At the r2SCAN level, the (10-10) surface of La5Sn3 (space group P63/mcm) (ending in LaSn over La) shows a work function φ of 2.88 eV.

According to r2SCAN, a (101)-oriented tetragonal Ti₄NiIr₃ surface (space group I4/mmm, #139) (outermost layer Ti, subsurface Ir, Ti, Ir, Ti and Ir) has a work function φ of 3.45 eV.

According to r2SCAN with HSE06 band edges, F on O's site in CaBi6V4O20 (space group P-1) (site 2i at 0.25 0.19 0.76) has an emission bandwidth at 300 K for hole capture by a center of charge 0 of 0.73 eV.

According to HSE06, B interstitial migration in fluorite-type CaF₂ (q = -1, unpaired electrons: 2) has an E_mig for 3D diffusion of 1.14 eV.

According to r2SCAN with HSE06 band edges, Mn vacancy in 2-MnP4 (space group P-1) (remark: further charges may be stable) has a (1-/0) thermodynamic transition level above the valence band edge of 0.03 eV, a (1-/0) thermodynamic transition level below the conduction band edge of 1.50 eV, a (2-/1-) thermodynamic transition level above the valence band edge of 1.04 eV and a (2-/1-) thermodynamic transition level below the conduction band edge of 0.49 eV.

At the r2SCAN+rVV10 level, trigonal CrTe₂ (space group P3̄m1, #164) shows an exfoliation energy of 27.5 meV/Å², a per-atom exfoliation energy of 117 meV per atom, a rigid-layer exfoliation energy of 34.8 meV/Å², a single-layer electronic density of states at the Fermi energy of 0.39 per eV per atom and a work function W of the 2D sheet of 5.54 eV.

According to r2SCAN with HSE06 band edges, the point defect V_H in orthorhombic Cs₄Mg₃H₁₀ (space group Cmce, #64) (Wyckoff site 8f, x = 0, y = 0.26, z = 0.35) has an E_ZPL (hole capture, initial charge 0) of 2.73 eV, a relaxation energy for hole capture in charge state 0 of 0.82 eV, a mean phonon energy ħω for hole capture at q = 0 of 89 meV, a classical hole capture barrier (q = 0) of 1.13 eV, a PL band maximum ħω_max for radiative capture of a VBM hole in charge state 0 of 1.92 eV and an emission bandwidth at 300 K for hole capture by a center of charge 0 of 0.66 eV.

At the r2SCAN with HSE06 band edges level, the point defect F_S in orthorhombic CdSbS₂Cl (space group Pnma, #62) (multiplicity 4, Wyckoff letter c, fractional position 0.05, 0.25, 0.61) (remark: further charges may be stable) shows a (1-/1+) thermodynamic transition level above the valence band edge of 1.91 eV and a (1-/1+) thermodynamic transition level below the conduction band edge of 0.50 eV.